MgCuP (P63mc) | vdW-DF2 (remark: doubtful: it includes the strain energy of another functional's geometry) | E_form -0.32 eV/atom
NaAg4Cl5 (I4/mmm) | vdW-DF-cx (remark: doubtful: it includes the strain energy of another functional's geometry) | E_form -0.88 eV/atom
Zr3RhGa5 (P-62m) | DFT-r2SCAN | E_form -0.75 eV/atom
Cs2Tl3I4Br (C2/m) | DFT-r2SCAN | E_form -1.30 eV/atom
Nb3AsP2 (Fdd2) | PET-OMat-S (machine-learned potential) | E_form -0.87 eV/atom
Sr2MgGa2As4 (C2/m) | WC (remark: doubtful: it includes the strain energy of another functional's geometry) | E_form -0.75 eV/atom
Li2SeI6 (R-3), free-standing 2D crystal, 1 monolayer | DFT (LDA) (remark: doubtful: it includes the strain energy of another functional's geometry) | E_form -0.85 eV/atom
Cu3Au-type TiPt3 | DFT-HSE06 (remark: doubtful: it includes the strain energy of another functional's geometry) | E_form -1.01 eV/atom
RuOs3Te4Se4 (C2/m) | DFT-r2SCAN | E_form -0.21 eV/atom
Cd3Se2Te (Imm2) | r2SCAN+SOC (remark: doubtful: it includes the strain energy of another functional's geometry) | E_form -0.68 eV/atom
Cu7Au (P-6m2) | PET-MAD-S 1.6 (machine-learned potential) | E_form 0.01 eV/atom
Cs2PtF4Cl2 (I4/mmm) | DFT-HSE06 | E_form -1.96 eV/atom
Nb2GeO6 (Cc) | DFT-HSE06 | E_form -2.39 eV/atom
Ba5SeS3Te (Cm) | PET-OMAD-S (machine-learned potential) | E_form -2.00 eV/atom
Ti4CrAlC2 (P-6m2) | MACE-MPA-0 (machine-learned potential) | E_form -0.50 eV/atom
Cu2Zn3HgB2Se8 (C2) | DFT-PBEsol | E_form -0.31 eV/atom
CaPtCuGa2 (P4/nmm) | PET-OMat-S (machine-learned potential) | E_form -0.60 eV/atom
InGa3ScAlN6 (R3) | PET-OMat-S (machine-learned potential) | E_form -0.73 eV/atom
Cu6InSn (P-6m2) | MACE-MPA-0 (machine-learned potential) | E_form 0.01 eV/atom
LiBa5Nb4O15 (R-3m) | DFT-HSE06 (remark: doubtful: it includes the strain energy of another functional's geometry) | E_form -2.94 eV/atom
Ti10Mn8FeRu (I4/mmm) | PET-OMat-S (machine-learned potential) | E_form -0.35 eV/atom
YGaO3 (R-3c) | SCAN+rVV10 | E_form -3.05 eV/atom
Ba4C2N4Br2ICl (P1) | PET-MAD-S 1.6 (machine-learned potential) | E_form -1.73 eV/atom
Zr2IrPtSi2 (Pmn21) | DFT-r2SCAN | E_form -1.22 eV/atom